First-principles data

Compound  System  Method  Remark  Result
Ga dangling bond (backed by three N) after F addition, near the interface of Si3N4 on the polar faces of GaN  0.6 Å into the GaN from interface 1, the Ga face, (0001), of GaN against Si3N4  TASK  one site in one model; a metastable level in HSE06; the glass itself may hold the carrier; a lower structure may be missing; the passivant also bonds to other atoms; involves a charge at which the stack's own anions bond to each other; the carrier is trapped on other atoms nearby; the same calculation in HSE06 missed its lab check  (+2/+1) charge transition level above the VBM of GaN 0.01 eV; (+2/0) charge transition level above the VBM of GaN 0.10 eV
O_i at the SiO2/GaN interface for both polarities of GaN  0.2 Å into the GaN from interface 1, the Ga face, (0001), of GaN against SiO2, bonded to 4 Ga at charge +2, bonded to 3 Ga at charge -2  HISS  one site in one model; not converged with the cell's size; its depth differs with its charge; the same calculation in HSE06 missed its lab check  (0/-1) charge transition level above the VBM of GaN 2.78 eV; (-1/-2) charge transition level above the VBM of GaN 3.23 eV